Simulation summary

substitutional F at the O site in low-density amorphous InGaZnO4 (ρ = 5.24 g/cm³), 3-fold O site, pre-defect distances 1.81/1.86 Å to Ga and 2.00 Å to Zn / HISS (remark: a learned potential made the glass; not checked against measurements; one site in one model) / incorporation energy of ½F2 into the O vacancy (initial charge 0, final charge +1, Fermi energy at the CBM, negative if exothermic): -4.49 eV / incorporation energy of ½F2 into the O vacancy (initial charge +2, final charge +1, Fermi energy at the CBM, negative if exothermic): -6.21 eV